crystal & symmetry & functional & remark & energy relative to the composition-weighted average of La₃Cu₂ and La₃Ni₂ in their I4/mmm forms [meV per atom] \\
\hline
La3CuNi & Cmcm & rev-vdW-DF2 & doubtful: it includes the strain energy of another functional's geometry & 5.055 \\